Compound & Space group & System & Method & Calculated minimum direct band gap [eV] \\
\hline
ordered AlAs₀.₆Sb₀.₄ & R3m, rhombohedral & (112̄0) surface, 4.1-Å-thick slab & HISS+SOC & 2.694 \\